According to r2SCAN meta-GGA, Al10Fe4Ni5 [P4/m, No. 83] has a ρ of 5.57 g/cm³, a formation energy ΔE_cp relative to the most competing phases of 44 meV atom⁻¹, a crystal binding energy relative to isolated atoms of 4.55 eV per atom and a total density of states (TDOS) at E_F of 0.38 per eV per atom. According to r²SCAN+rVV10, HSc8Te12 [Amm2, No. 38] (ISPIN = 1) has a ρ of 5.27 g/cm³, a crystal binding energy relative to isolated atoms of 4.43 eV per atom and a total density of states (TDOS) at E_F of 0.237 per eV per atom. At the r2SCAN meta-GGA level, PtSrZn [P6_3/mmc, No. 194] shows a ρ of 8.20 g/cm³, a formation energy ΔE_cp relative to the most competing phases of -33 meV atom⁻¹, a crystal binding energy relative to isolated atoms of 3.76 eV per atom and a total density of states (TDOS) at E_F of 0.36 per eV per atom. At the r2SCAN meta-GGA level, AgF3 [P6_122, No. 178] shows a ρ of 4.85 g/cm³, a formation energy ΔE_cp relative to the most competing phases of -32 meV atom⁻¹ and a crystal binding energy relative to isolated atoms of 2.53 eV per atom. At the r²SCAN+rVV10 level, Cd8K16Te15 [P1, No. 1] shows a ρ of 3.89 g/cm³, a formation energy ΔE_cp relative to the most competing phases of 29 meV atom⁻¹ and a crystal binding energy relative to isolated atoms of 2.60 eV per atom. At the r2SCAN meta-GGA level, Ce2Co3Ga [P63/mmc] shows a ρ of 9.25 g/cm³, a formation energy ΔE_cp relative to the most competing phases of 142 meV atom⁻¹, a crystal binding energy relative to isolated atoms of 4.35 eV per atom and a total density of states (TDOS) at E_F of 1.22 per eV per atom. According to r2SCAN meta-GGA, PtSi2 [Pnnm] has a ρ of 8.70 g/cm³, a formation energy ΔE_cp relative to the most competing phases of 42 meV atom⁻¹, a crystal binding energy relative to isolated atoms of 5.42 eV per atom and a total density of states (TDOS) at E_F of 0.33 per eV per atom. At the r²SCAN+U level, Cu2O4Y [C2/c, No. 15] shows a ρ of 6.11 g/cm³ and a formation energy ΔE_cp relative to the most competing phases of -43 meV atom⁻¹.